Simulation summary

When ordered SrCuSi0.5Ge0.5 in P-6m2, #187 is calculated with mBEEF, the density of states within about 0.2 eV of the Fermi level is 0.573 states/eV per atom.